Simulation summary

At the PW6B95-D3(BJ)//ωB97X-D3(BJ) level, the product complex for the gas-phase protonolysis reaction MoH(O)2Br + H2 → MoH2(O)2 + HBr (total electron spin 0) (remark: not checked against measurements) shows a H − H(separated reactants) at 298 K of 112.7 kJ/mol.
According to ωB97M-V//ωB97X-D3(BJ), the prereaction complex for gas-phase formation of WCl2F3 and HCl from WCl3F2 and HF by protonolysis (multiplicity: doublet) (remark: not checked against measurements; strong spin-orbit coupling is left out) has a H − H(separated reactants) at 298 K of -49.1 kJ/mol.
At the PBE0-D3(BJ)//ωB97X-D3(BJ) level, an intermediate of the gas-phase ligand exchange Hf(N(CH3)2)4 + AlCl3 → Hf(N(CH3)2)3Cl + Al(N(CH3)2)Cl2 (spin singlet, original and newly formed bonds coexisting) (remark: not checked against measurements) shows a H − H(separated reactants) at 298 K of -210.3 kJ/mol.
At the ωB97M-V//ωB97X-D3(BJ) level, the pre-reaction complex of the gas-phase ligand exchange IrH(CO)4 + Zn(C2H5)2 → Ir(C2H5)(CO)4 + ZnH(C2H5) (total electron spin 0) (remark: not checked against measurements) shows a H − H(separated reactants) at 298 K of -18.2 kJ/mol.
According to r2SCAN-D4//ωB97X-D3(BJ), the reactant complex of the gas-phase protolysis Pt(MeCp)(CH3)(OH)2 + H2O → Pt(MeCp)(OH)3 + CH4 (total electron spin 0) (remark: not checked against measurements) has a H − H(separated reactants) at 298 K of -45.2 kJ/mol.
At the PW6B95-D3(BJ)//ωB97X-D3(BJ) level, the product complex of the gas-phase ligand exchange Ir(CH3)F5 + Al(CH3)3 → Ir(CH3)2F4 + Al(CH3)2F (quartet) (remark: not checked against measurements; strong spin-orbit coupling is left out) shows a H − H(separated reactants) at 298 K of -456.2 kJ/mol.
According to ωB97M-V//ωB97X-D3(BJ), an intermediate of the gas-phase ligand exchange IrCl(CO)3 + Si2H6 → IrH(CO)3 + SiH3SiH2Cl (singlet, whose only reacting bonds are the old Ir-Cl and the new Ir-H) (remark: not checked against measurements) has a H − H(separated reactants) at 298 K of -67.7 kJ/mol.
According to r2SCAN-D4//ωB97X-D3(BJ), an intermediate along the protonolysis pathway RhClF5(g) + HCl(g) → RhCl2F4(g) + HF(g) (quartet, whose only reacting bonds are the old Rh-F and the new H-F, off the path) (remark: not checked against measurements) has a H − H(separated reactants) at 298 K of -41.1 kJ/mol.
According to PBE0-D3(BJ)//ωB97X-D3(BJ), the product complex of the gas-phase ligand exchange Al(CH3)F2 + Al(CH3)3 → Al(CH3)2F + Al(CH3)2F (total electron spin 0) (remark: not checked against measurements) has a H − H(separated reactants) at 298 K of -194.1 kJ/mol.
At the PBE0-D3(BJ)//ωB97X-D3(BJ) level, the product complex of the gas-phase ligand exchange W(CH3)F5 + Al(CH3)3 → W(CH3)2F4 + Al(CH3)2F (singlet) (remark: not checked against measurements) shows a H − H(separated reactants) at 298 K of -186.6 kJ/mol.
According to ωB97M-V//ωB97X-D3(BJ), the reactant complex of the gas-phase protolysis GeH(OH)3 + H2O → Ge(OH)4 + H2 (singlet) (remark: not checked against measurements) has a H − H(separated reactants) at 298 K of -32.1 kJ/mol.
At the PW6B95-D3(BJ)//ωB97X-D3(BJ) level, the product complex of the gas-phase protonolysis Ti(CH3CH(CH3)O)4 + HI → Ti(CH3CH(CH3)O)3I + CH3CH(CH3)OH (total electron spin 0) (remark: not checked against measurements) shows a H − H(separated reactants) at 298 K of -72.5 kJ/mol.
According to PBE0-D3(BJ)//ωB97X-D3(BJ), the reactant-side complex (gas-phase oxidative addition, Rh(CH2CHCH2)(CO) + HBr → RhH(CH2CHCH2)Br(CO)) (total electron spin 0) (remark: not checked against measurements) has a H − H(separated reactants) at 298 K of -67.5 kJ/mol.
According to PW6B95-D3(BJ)//ωB97X-D3(BJ), the pre-reaction complex of the gas-phase ligand exchange RhCl(CO)2 + Ga(CH3)3 → Rh(CH3)(CO)2 + Ga(CH3)2Cl (total electron spin 0) (remark: not checked against measurements) has a H − H(separated reactants) at 298 K of -115.3 kJ/mol.
At the PW6B95-D3(BJ)//ωB97X-D3(BJ) level, the reactant complex of the gas-phase protolysis Al(CH3O)(CH3)Cl + CH3OH → Al(CH3O)2Cl + CH4 (singlet) (remark: not checked against measurements) shows a H − H(separated reactants) at 298 K of -92.8 kJ/mol.
At the PBE0-D3(BJ)//ωB97X-D3(BJ) level, the reactant complex of the gas-phase protolysis Mo(N(CH3)2)4 + CH3CH(CH3)OH → Mo(CH3CH(CH3)O)(N(CH3)2)3 + HN(CH3)2 (total electron spin 0) (remark: not checked against measurements) shows a H − H(separated reactants) at 298 K of -27.9 kJ/mol.
At the PW6B95-D3(BJ)//ωB97X-D3(BJ) level, the product complex for the gas-phase protonolysis reaction TaH3Cl2 + H2 → TaH4Cl + HCl (total electron spin 0) (remark: not checked against measurements) shows a H − H(separated reactants) at 298 K of 163.8 kJ/mol.
At the r2SCAN-D4//ωB97X-D3(BJ) level, the reactant complex of the gas-phase reaction MoCp2 + Si(OH)2(OSiH3)2 → MoH(OSi(OH)(OSiH3)2)Cp2 (triplet; second reactant: a molecular model of a geminal silanol; surface modeled: silica) (remark: not checked against measurements) shows a H − H(separated reactants) at 298 K of -41.9 kJ/mol.
According to PBE0-D3(BJ)//ωB97X-D3(BJ), the post-reaction complex of the ligand exchange IrCl3 + Al(C2H5)3 → Ir(C2H5)Cl2 + Al(C2H5)2Cl in the gas phase (multiplicity = 3) (remark: not checked against measurements; strong spin-orbit coupling is left out) has a H − H(separated reactants) at 298 K of -295.7 kJ/mol.
According to ωB97M-V//ωB97X-D3(BJ), the reactant complex of the gas-phase protolysis MoH2(EtCp)2 + HI → MoH(EtCp)2I + H2 (singlet) (remark: not checked against measurements) has a H − H(separated reactants) at 298 K of -29.3 kJ/mol.
According to r2SCAN-D4//ωB97X-D3(BJ), the prereactive complex in the gas-phase abstraction reaction of Al(C2H5)3 with NH2 forming Al(CH3CH)(C2H5)2 and NH3 (multiplicity: doublet) (remark: not checked against measurements) has a H − H(separated reactants) at 298 K of -177.6 kJ/mol.
According to PW6B95-D3(BJ)//ωB97X-D3(BJ), the pre-reaction complex of the gas-phase ligand exchange TiH2F2 + AlH3 → TiH3F + AlH2F (total electron spin 0) (remark: not checked against measurements) has a H − H(separated reactants) at 298 K of -150.9 kJ/mol.
At the PW6B95-D3(BJ)//ωB97X-D3(BJ) level, the GaF3···(CH3)3CNH2 reactant complex on the gas-phase protonolysis pathway to Ga((CH3)3CNH)F2 + HF (total electron spin 0) (remark: not checked against measurements) shows a H − H(separated reactants) at 298 K of -176.5 kJ/mol.
At the PW6B95-D3(BJ)//ωB97X-D3(BJ) level, the reactant complex of the gas-phase ligand exchange TaHF4 + AlH3 → TaH2F3 + AlH2F (singlet) (remark: not checked against measurements) shows a H − H(separated reactants) at 298 K of -110.4 kJ/mol.
According to PW6B95-D3(BJ)//ωB97X-D3(BJ), the pre-reaction complex of the gas-phase ligand exchange SiH3N(CH3)2 + BBr3 → SiH2BrN(CH3)2 + BHBr2 (total electron spin 0) (remark: not checked against measurements) has a H − H(separated reactants) at 298 K of -107.7 kJ/mol.
According to PBE0-D3(BJ)//ωB97X-D3(BJ), the prereaction complex for gas-phase formation of Mo(OOH)Cl3 and HCl from MoCl4 and H2O2 by protonolysis (multiplicity = 3) (remark: not checked against measurements) has a H − H(separated reactants) at 298 K of -55.8 kJ/mol.
At the PW6B95-D3(BJ)//ωB97X-D3(BJ) level, an intermediate of the gas-phase ligand exchange Ni(CH2CHCH2)Cp + BCl3 → NiCpCl + BCl2CH2CHCH2 (spin singlet, original and newly formed bonds coexisting) (remark: not checked against measurements) shows a H − H(separated reactants) at 298 K of -60.4 kJ/mol.
At the PBE0-D3(BJ)//ωB97X-D3(BJ) level, the product complex of the gas-phase protolysis Ti(N(CH3)2)2Cl2 + HCOOH → Ti(N(CH3)2)(HCOO)Cl2 + HN(CH3)2 (total electron spin 0) (remark: not checked against measurements) shows a H − H(separated reactants) at 298 K of -111.9 kJ/mol.
At the r2SCAN-D4//ωB97X-D3(BJ) level, the product complex of the gas-phase ligand exchange BH(CH3)2 + BH3 → BH2CH3 + BH2CH3 (total electron spin 0) (remark: not checked against measurements) shows a H − H(separated reactants) at 298 K of -149.0 kJ/mol.
According to PW6B95-D3(BJ)//ωB97X-D3(BJ), an intermediate of the gas-phase ligand exchange Rh(C2H4)2(acac) + SiH3N(CH3)2 → Rh(N(CH3)2)(C2H4)2 + SiH3OC(CH3)(CHC(CH3)(O)) (singlet, with both the old and the new bonds; acac: acetylacetonate) (remark: not checked against measurements) has a H − H(separated reactants) at 298 K of 24.6 kJ/mol.
According to PBE0-D3(BJ)//ωB97X-D3(BJ), the reactant complex of the gas-phase abstraction Ru(CH3)Cp(CO)2 + CH3 → Ru(CH2)Cp(CO)2 + CH4 (multiplicity: doublet) (remark: not checked against measurements) has a H − H(separated reactants) at 298 K of -2.3 kJ/mol.
At the PBE0-D3(BJ)//ωB97X-D3(BJ) level, the product complex of the gas-phase ligand exchange Ti(N(CH3)2)3Cp + AlCl3 → Ti(N(CH3)2)3Cl + AlCpCl2 (total electron spin 0) (remark: not checked against measurements) shows a H − H(separated reactants) at 298 K of -63.2 kJ/mol.